At the GGA-PBEsol level, a (001)-oriented surface of intermetallic Pt4NiCu4 (#139) (5.5 Å slab) shows a density of states within about 0.2 eV of the Fermi level of 1.227 states/eV per atom, a spin polarisation near the Fermi level of -10.03 % and a largest spin moment on one atom of 0.975 μB.
At the PBEsol+DMFT level, Pt2CoCu4 (C2/m) shows a largest lasting moment of a d shell in the paramagnet of 1.464 μB, a largest instantaneous moment of a d shell of 1.852 μB and a mass enhancement of the quasiparticles of 4.017.
According to optB88-vdW, ordered Sn0.5Ge0.4375Si0.0625 (#156) (remark: doubtful) has a density of states within about 0.4 eV of the Fermi level of 0.160 states/eV per atom.
At the HSE level, Ru_Ag^{0} in intermetallic Nb2MoRu4Ag (#123) (32 atoms per supercell) shows a density of states within about 0.4 eV of the Fermi level of 0.592 states/eV per atom.
At the SOGGA11 level, In substituting for Ga (site 3 of 4) in Ga6PSb5 (Pmm2) (1 in 24) (remark: doubtful: it includes the strain energy of another functional's geometry) shows a substitution energy of 0.29 eV.
Measurements on MnCo2Sn (Fm-3m) find an ordered moment of 4 μB (L2_1, for Mn). At the HSE level, L21 MnCo2Sn shows a density of states within about 0.4 eV of the Fermi level of 0.521 states/eV per atom, a spin polarisation near the Fermi level of -57.77 % and a largest spin moment on one atom of 4.116 μB.
At the r²SCAN level, W substituting for U in Ba2UMnO6 (Fm-3m) (1 in 4) (remark: doubtful: it includes the strain energy of another functional's geometry) shows a substitution energy of 3.02 eV.
According to DFT-LDA, CuRe2Co3Si3 (Amm2) has a calculated band gap of 0.00 eV.
According to DFT-LDA, Cu_Ir in intermetallic Hf2MnIr (#225) (1 out of 8) has a density of states within about 0.4 eV of the Fermi level of 0.438 states/eV per atom.
According to mBEEF, a (11-20)-oriented surface of intermetallic YPd2ZnGa2 (#164) (8.5 Å slab) has a calculated band gap of 0.00 eV.
At the MACE-MPA-0 (machine-learned potential) level, MgLa2SiO6 (I4/m) shows a volume of 11.3 Å³/atom.
At the r²SCAN level, RhPtGe (rhodium platinum germanide) (#216) shows a lattice constant a of 5.753 Å.